Simulation summary

Within HSE06, Ca2N3Sb (C2/c) (remark: without LO-TO splitting) is found to have a top optical phonon of 681 cm⁻¹.
Within BEEF-vdW, BCu6Mg2 (Fm-3m) is found to have a calculated band gap of 0.00 eV.